{"formula": "Pb₃As₂O₈", "sg": "P2₁/c", "xc": "r²SCAN", "highest phonon frequency ω_max [1/cm]": 881, "highest LO phonon frequency at Γ [1/cm]": 881, "mean vibrational frequency [1/cm]": 316, "Debye temperature from the first moment of the phonon density of states [K]": 606, "max. phononic bandgap width [1/cm]": 269, "vibrational energy at 0 K [meV atom⁻¹]": 58.7}
{"formula": "PbNi(SeO3)2", "sg": "Cmc21", "case": "at 300 K", "xc": "r²SCAN+U", "median group velocity of heat-carrying phonons along the direction of highest thermal conductivity [km/s]": 1.4, "median relaxation time τ of the heat carriers in the direction of maximum thermal conductivity [ps]": 3.1}
{"formula": "λ-NdBO₃", "case": "temp. 600 K", "xc": "r²SCAN", "lattice contribution to the thermal conductivity parallel to a [W/(m K)]": 2.2, "b-axis lattice thermal conductivity [W/(m K)]": 2.1, "phonon thermal conductivity parallel to c [W/(m K)]": 2.2}
{"formula": "FeSrP₂O₇", "sg": "P2₁/c", "xc": "r²SCAN+U", "avg. on-site spring constant k of Sr [N/m]": 103, "avg. on-site spring constant k of Fe [N/m]": 168, "avg. on-site spring constant k of P [N/m]": 1018, "avg. on-site spring constant k of O [N/m]": 354}
{"formula": "BaBiO₄B", "sg": "Pnma", "case": "temp. 600 K", "xc": "r²SCAN", "heat-carrier mean free path (median) [nm]": 11, "median speed of heat-carrying phonons [km/s]": 1.9, "median τ_ph (heat carriers) [ps]": 4.9}
{"formula": "kukharenkoite-(La) (Ba₂LaC₃O₉F)", "case": "temp. 300 K", "xc": "r²SCAN", "a-axis κ_ph within one 100 nm crystallite [W/(m K)]": 1.3, "b-axis lattice thermal conductivity of a single 100 nm grain [W/(m K)]": 1.5, "c-axis lattice thermal conductivity of a single 100 nm grain [W/(m K)]": 1.2}
{"formula": "Ge₃PO₄F₃", "sg": "P1", "xc": "r²SCAN", "refractive index with the optical electric field at polar angle 34° from the z-axis and azimuthal angle 139° from the x-axis": 1.687, "refractive index with the optical electric field at polar angle 84° from the z-axis and azimuthal angle 40° from the x-axis": 1.706, "refractive index with the optical electric field at polar angle 57° from the z-axis and azimuthal angle −54° from the x-axis": 1.731}
{"formula": "TaBa₃As₃O", "sg": "Pnma", "case": "temp. 300 K", "xc": "r²SCAN+rVV10", "heat-carrier mean free path (median) [nm]": 23, "median speed of heat-carrying phonons [km/s]": 1.7, "median τ_ph (heat carriers) [ps]": 12}
{"formula": "MnScF5", "sg": "C2/c", "xc": "HSE06", "ε_∞": 2.19, "RI": 1.48, "Δn": 0.038, "electronic zero-frequency reflectivity R(0)": 0.037, "electronic part of the polarisability (α_el) [Å³ per formula unit]": 6.71}
{"formula": "CdZn4S5", "sg": "P3m1", "xc": "r²SCAN", "max. EO coefficient r_ij [pm/V]": 2.12, "maximum electro-optic figure of merit n³r [pm/V]": 27.8, "maximum electro-optic figure of merit n³r/ε (ε along the field) [pm/V]": 3.14}
{"formula": "SnCdAg₂Se₃S", "sg": "Cm", "xc": "r²SCAN+SOC", "remark": "The undoped crystal's own electrons and holes change the coefficient by 10 μV/K or more up to 10¹⁹ per cm³ at 600 K and up to 10²⁰ at 900 K, and the second set's often at heavier doping and lower temperature too. Those values, of which some even have their sign reversed, hang on the gap, and on giving electrons and holes the same relaxation time. r2SCAN usually makes a gap too narrow. HSE06 gives these bands a gap of 0.81 eV", "smallest principal value of intrinsic σ/τ at 300 K [×10¹⁸ per Ω m s]": 0.0066, "smallest principal value of intrinsic σ/τ at 600 K [×10¹⁸ per Ω m s]": 0.24, "smallest principal value of intrinsic σ/τ at 900 K [×10¹⁸ per Ω m s]": 0.97}
{"formula": "Ba2CoSi2O7", "sg": "C2/c", "xc": "HSE06", "ε_∞": 2.95, "RI": 1.72, "Δn": 0.025, "electronic zero-frequency reflectivity R(0)": 0.070, "electronic part of the polarisability (α_el) [Å³ per formula unit]": 16.9}